{"formula": "In2B4P3Sb3", "sg": "#156", "xc": "r2SCAN", "remark": "without LO-TO splitting", "highest optical phonon frequency at Γ [1/cm]": 734}
{"formula": "magnesium europium arsenide (Mg2EuAs2)", "sg": "#164", "case": "under biaxial strain of -1.5% in the (0001) plane, other dimensions fixed", "xc": "PBEsol", "mean nearest-neighbour (NN) spacing [Å]": 2.703, "shortest As–neighbor distance in the first coordination shell [Å]": 2.617, "longest As–neighbour distance in the first coordination sphere [Å]": 2.720}